Within rev-vdW-DF2, CH3O adsorbed on Ru(0001) precovered with 1.9 chd per nm² (1.59 nm² cell, chd: 1,3-cyclohexadiene) is found to have a net Bader charge on the adsorbate of -0.54 e, a work function change on adsorption of -0.12 eV and a highest harmonic wavenumber of the adsorbate of 2947 cm-1.

Within rev-vdW-DF2, AlH3(N(CH3)3) adsorbed on Al/Rh-terminated RhAl(110) precovered with 11.9 F per nm² (surface cell area 1.01 nm²) (remark: the surface itself rearranges; the layer rearranges into a lower form than its reference; an adsorbed state may be short-lived; it may split as it lands; the layer has a lower arrangement that the search missed; may include a further rebuilding of the surface) is found to have a net Bader charge on the adsorbate of 0.84 e, a work function change on adsorption of -1.80 eV and a highest harmonic wavenumber of the adsorbate of 3071 cm-1.

CNH2 adsorbate on D0₂₃-type ZrAl3(110), Al termination was studied in rev-vdW-DF2, where its net Bader charge on the adsorbate equals -1.10 e, its work function change on adsorption (one adsorbate per 1.47 nm²) equals -0.58 eV and its highest harmonic wavenumber of the adsorbate equals 3423 cm-1.

additional Si adatom on Rh(211) already carrying 3.7 Si atoms/nm² (surface cell area 1.07 nm²) was studied in rev-vdW-DF2, where its net Bader charge on the adsorbate equals 0.61 e, its work function change on adsorption equals -0.01 eV and its highest harmonic wavenumber of the adsorbate equals 267 cm-1.